Calculated properties

DFT-r2SCAN predicts that Cd2 Mg1 S1 Te3 Zn1 [Cm, no. 8] has a harmonic mean of the directional hole effective masses of 0.331 mₑ and a mixing enthalpy with respect to P3m1 Cd2Zn2STe3 and P3m1 Cd2Mg2STe3 of 2.508 meV per atom.

DFT-PBEsol gives a neutral Te(i) center in P3 Sc4 Te1 [P63/mmc, no. 194] (relative to the pure elements, supercell of 48 atoms) an E_form of 4.2 eV.